Calculated properties

| Compound | Space group | System | Functional | a-axis length [Å] | Length of lattice vector b [Å] | Unit-cell parameter c [Å] | Crystallographic density D<sub>x</sub> [g cm⁻³] | Mean nearest-neighbour distance [Å] | Shortest S–X distance (X in the first shell) [Å] |
|---|---|---|---|---|---|---|---|---|---|
| Hg<sub>3</sub>CdSTe<sub>3</sub> | No. 38 | (001)-plane biaxial strain: +1.6% | r2SCAN | 4.597 | 9.215 | 12.51 | 7.074 | 2.716 | 2.624 |